DFT results

Formula  Space group  System  Functional  Remark  Result
HfO2  Pca21  C on O's site, on the O site with 4 Hf neighbours at a mean 2.18 Å, net spin 1 μB at charge +3 and 0 μB at charge +2  HSE06 hybrid DFT  it has rearranged away from the named sites; such barriers missed their lab check, and real ones can be far lower  classical capture barrier from the configuration-coordinate curves (electron capture at charge +3) 1.10 eV; Marcus capture barrier (electron capture at charge +3) 0.83 eV; classical capture barrier from the configuration-coordinate curves (hole capture at charge +2) 0.63 eV; Marcus capture barrier (hole capture at charge +2) 0.63 eV
anatase TiO2  I4_1/amd  Cu_Ti defect, net spin 4 μB at charge +1 and 3 μB at charge 0  HSE06 hybrid DFT  the same atoms are lower as another defect; from an extrapolated curve; such barriers missed their lab check, and real ones can be far lower  classical capture barrier from the configuration-coordinate curves (electron capture at charge +1) 1.10 eV; Marcus capture barrier (electron capture at charge +1) 0.73 eV